Computed values

Calculations on rhenium in an interstitial position in silicon (Si) (charge 0, spin 1/2, about D2 symmetry) with HSE06 hybrid DFT (remark: sensitive to the k-mesh) yield an integrated spin density summed over all Re sites of 0.33 electrons and an integrated spin density summed over all Si sites of 0.67 electrons.